Simulation summary

According to LAK on r²SCAN geometries, a Zn atom (bonded to 4 O at 1.93 to 2.03 Å) (the lower in coupling of 2 such) in amorphous 2:1:2 indium-gallium-zinc oxide (undefected host, quenched structure no. 6) (remark: such values missed their lab check; a learned potential made the glass) has a QCC C_Q for Zn-67 of -16.1 MHz.
According to HSE06 on r²SCAN geometries, a Zn atom (bonded to 3 O; to 4 O without the defect; 1.79 Å from the defect) at an O vacancy holding one H (charge -1; as H on metal; the missing O was bonded to 4 Zn; nearest metals Zn at 1.8 Å, Zn at 1.8 Å, Zn at 2.0 Å, Zn at 2.2 Å and Ga at 3.1 Å) in non-crystalline Ga-Zn oxide of metal composition Ga:Zn = 1:2 (remark: such values missed their lab check; a learned potential made the glass; it may ionize in a larger cell; metals trap two of the electrons, and in HSE06 such forms are almost never as stable as charge +1) has a QCC C_Q for Zn-67 of -22.3 MHz.